Computed values

Within r²SCAN+rVV10 with HSE06 band edges, a t-ZrO2(001)/4H SiC(11-20) junction is found to have a valence band lineup (ZrO2 measured from SiC) of -2.97 eV and a conduction band lineup (ZrO2 measured from SiC) of -0.42 eV.
a B6P(01-12)/polar orthorhombic ZrO2(210) junction was studied in r²SCAN+rVV10 with HSE06 band edges, where its valence band lineup (B6P measured from ZrO2) equals 2.95 eV and its conduction band lineup (B6P measured from ZrO2) equals 0.65 eV.